Calculated properties

A (001) slab of face-centered cubic elemental lithium (film thickness 19.4 Å) was studied in SCAN, where its γ_surf equals 0.49 J/m².
Within DFT-PBE, a (100) slab of Al4Ba (No. 139) (film thickness 4.5 Å) is found to have a theoretical VBM–CBM gap of 0.00 eV.
In5AlP4As2 (Cm) was studied in DFT-PBEsol, where its a equals 7.189 Å, its b equals 12.48 Å and its cell length c equals 7.184 Å.
A nanosheet of MnCdCl4 (No. 12) (1 layer thick) was studied in LDA+U (remark: doubtful), where its hole effective mass (harmonic mean over directions) equals 1.121 m_0.
Within DFT-PBEsol, a (010) slab of Sn4Cu3Au (No. 12) (film thickness 4.2 Å) (remark: doubtful) is found to have a DOS within ~0.2 eV of EF of 0.373 states/eV per atom.
A (11-20) slab of ZrHfCN (No. 160) (film thickness 6.5 Å) was studied in DFT-PBEsol, where its workfunction equals 3.41 eV.
The (11-20) surface of CuInTe2 (P3m1) (6.6 Å film) was studied in DFT-PBE, where its average nearest-neighbor distance equals 2.616 Å, its vertical distance between the film's topmost and bottommost nuclei equals 4.767 Å and its shortest interatomic distance d_min equals 2.536 Å.
chalcopyrite copper indium selenide was studied in DFT (LDA) (remark: doubtful: it includes the strain energy of another functional's geometry), where its ΔEf equals -0.40 eV per atom. Experimentally, CuInSe2 (I-42d) has a formation enthalpy of -200 kJ/mol.